First-principles data

Q: What does HISS give for interstitial O near the interface of amorphous HfO2 on amorphous InGa3Zn2O8 (0.1 Å into the amorphous HfO2 from interface 2, bonded to 1 In + 2 O at charge +2, bonded to 2 Ga + 1 In + 1 Zn at charge -2) (remark: one site in one model; the glass itself may hold the carrier; the defect moves or rebonds away from this site; its depth differs with its charge; the same calculation in HSE06 missed its lab check)?
A: The thermodynamic charge-state transition energy (+2/+1) measured from the valence band top of amorphous InGa3Zn2O8 is 0.98 eV.

Task: estimate the DFT-HSE06 result for O_i near the a-Al2O3/a-InGa3Zn2O8 interface (0.2 Å deep in the amorphous InGa3Zn2O8 measured from interface #1, number of bonds: 1 to O for charge +2 e, 2 to Ga and 2 to Zn for charge -2 e) (remark: one site in one model; a metastable level; includes a wider rearrangement of the stack; its depth differs with its charge; this method missed its lab check).
Answer: thermodynamic charge-state transition energy (+1/-1) measured from the valence band top of amorphous InGa3Zn2O8 1.85 eV